{"formula": "monoclinic hafnia", "case": "(Ba(Hf)–W(Hf)) defect complex, charge -1, spin 1/2, about C1 symmetry, nucleus: Hf with 7 O at 2.04 to 2.30 Å, 3.4 Å from the atom with the most spin", "xc": "HSE06", "remark": "hardly checked against measurements for such a metal; the isotropic part lacks core polarization", "Hf-177 isotropic HFCC [MHz]": 25.8, "axial part (A∥ − A_iso)/2 of the ¹⁷⁷Hf hyperfine tensor [MHz]": 1.07}
{"formula": "zircon-type hafnium orthosilicate", "case": "(Ti(Hf)–Va(Si)) defect complex, charge -1, spin 1/2, about C2v symmetry, nucleus: Hf with 8 O at 2.10 to 2.26 Å, 4.78 Å from the atom with the most spin, mean of 2 alike", "xc": "PBEsol on HSE06 geometries", "remark": "the isotropic part lacks core polarization", "Hf-177 isotropic HFCC [MHz]": -0.65, "axial part (A∥ − A_iso)/2 of the ¹⁷⁷Hf hyperfine tensor [MHz]": -0.02}
{"formula": "HZO (HfZrO4)", "sg": "Pc", "case": "(La(Hf)–La(Zr)) defect complex, polar orthorhombic phase, Hf and Zr in alternate (001) planes, charge -1, spin 1/2, about C1 symmetry, nucleus: Hf with 7 O at 2.11 to 2.15 Å, 2.14 Å from the atom with the most spin", "xc": "PBEsol on HSE06 geometries", "remark": "this charge is never the stable one; the defect's images may have set the spin's place; the isotropic part lacks core polarization", "Hf-177 isotropic HFCC [MHz]": -13.4, "axial part (A∥ − A_iso)/2 of the ¹⁷⁷Hf hyperfine tensor [MHz]": -0.35}